{"compound": "cubic boron nitride", "system": "V_N-mediated F_N diffusion, path: the lowest for long-range travel, charge +3", "method": "DFT-PBEsol", "remark": "the pair may not be bound; a rival form or path lies close; not checked against measurements", "migration volume (positive if pressure raises the barrier) [Å³]": 3.0, "slope of the migration barrier with tensile biaxial strain in the (001) plane (minimum over orientations) [meV/%]": -331, "slope of the migration barrier with tensile biaxial strain in the (001) plane (maximum over orientations) [meV/%]": 81, "slope of the migration barrier with tensile strain under uniaxial stress along [110] (minimum over orientations) [meV/%]": -338, "slope of the migration barrier with tensile strain under uniaxial stress along [110] (maximum over orientations) [meV/%]": 74}
{"compound": "zirconium silicate", "space_group": "I41/amd, tetragonal", "system": "ruthenium interstitial migration, path: the lowest for long-range travel, charge +1", "method": "DFT-HSE06", "remark": "a change of spin could lower the barrier; a rival form or path lies close; not checked against measurements", "migration volume (positive if pressure raises the barrier) [Å³]": 2.3}
{"compound": "face-centered cubic gold", "system": "V_Au-mediated Ga_Au diffusion, path: the lowest for long-range travel", "method": "DFT-PBEsol", "remark": "a rival form or path lies close; this method missed its lab check", "migration volume (positive if pressure raises the barrier) [Å³]": 2.1, "slope of the migration barrier with tensile biaxial strain in the (111) plane (minimum over orientations) [meV/%]": -38, "slope of the migration barrier with tensile biaxial strain in the (111) plane (maximum over orientations) [meV/%]": 25, "slope of the migration barrier with tensile strain under uniaxial stress along [100] (minimum over orientations) [meV/%]": -41, "slope of the migration barrier with tensile strain under uniaxial stress along [100] (maximum over orientations) [meV/%]": 18}
{"compound": "C-type scandia", "system": "indium interstitial migration, path: the lowest for long-range travel, charge +1", "method": "DFT-r2SCAN", "remark": "a rival form or path lies close; not checked against measurements", "migration volume (positive if pressure raises the barrier) [Å³]": 9.3, "slope of the migration barrier with tensile biaxial strain in the (001) plane (minimum over orientations) [meV/%]": -124, "slope of the migration barrier with tensile biaxial strain in the (001) plane (maximum over orientations) [meV/%]": -109, "slope of the migration barrier with tensile strain under uniaxial stress along [110] (minimum over orientations) [meV/%]": -90, "slope of the migration barrier with tensile strain under uniaxial stress along [110] (maximum over orientations) [meV/%]": -4}
{"compound": "hafnon (hafnium silicate)", "system": "gold interstitial migration, path: the lowest for long-range travel along one line, charge -1", "method": "DFT-r2SCAN", "remark": "a rival form or path lies close; not checked against measurements", "migration volume (positive if pressure raises the barrier) [Å³]": 0.8, "slope of the migration barrier with tensile biaxial strain in the (001) plane [meV/%]": -57, "slope of the migration barrier with tensile strain under uniaxial stress along [100] (minimum over orientations) [meV/%]": -70, "slope of the migration barrier with tensile strain under uniaxial stress along [100] (maximum over orientations) [meV/%]": 16}
{"compound": "cubic yttria", "system": "aluminum interstitial migration, path: the lowest for long-range travel, charge +1", "method": "DFT-HSE06", "remark": "a rival form or path lies close; not checked against measurements", "migration volume (positive if pressure raises the barrier) [Å³]": 6.3, "slope of the migration barrier with tensile biaxial strain in the (001) plane (minimum over orientations) [meV/%]": -99, "slope of the migration barrier with tensile biaxial strain in the (001) plane (maximum over orientations) [meV/%]": 18, "slope of the migration barrier with tensile strain under uniaxial stress along [110] (minimum over orientations) [meV/%]": -126, "slope of the migration barrier with tensile strain under uniaxial stress along [110] (maximum over orientations) [meV/%]": 47}
{"compound": "alpha-quartz germania", "space_group": "P3121, trigonal", "system": "zinc interstitial migration, path: the lowest for long-range travel along one line, charge +2", "method": "DFT-PBEsol", "remark": "a rival form or path lies close; not checked against measurements", "migration volume (positive if pressure raises the barrier) [Å³]": -1.5, "slope of the migration barrier with tensile biaxial strain in the (001) plane [meV/%]": -3, "slope of the migration barrier with tensile strain under uniaxial stress along [100] (minimum over orientations) [meV/%]": -15, "slope of the migration barrier with tensile strain under uniaxial stress along [100] (maximum over orientations) [meV/%]": 26}